First-principles data

[r²SCAN] O-vacancy defect near the interface of an amorphous Al2O3 film on amorphous InGaZnO4, within non-crystalline InGaZnO4, 2.5 Å from interface no. 2 (remark: one site in one model; a metastable level in HSE06; the glass itself may hold the carrier; a nearby site is lower; a lower state of another sort isn't counted; the same calculation in HSE06 missed its lab check): (+1/0) charge transition level above the VBM of amorphous InGaZnO4 = 0.54 eV
[TASK] near-interfacial V_O defect with one H atom added, a-SiO2 on a-InGaZnO4, within non-crystalline SiO2, 1.6 Å from interface no. 1 (remark: one site in one model; the passivant doesn't stay bonded at the defect; an unsure charge correction; the same calculation in HSE06 missed its lab check): (+3/+1) charge transition level above the VBM of amorphous InGaZnO4 = 1.61 eV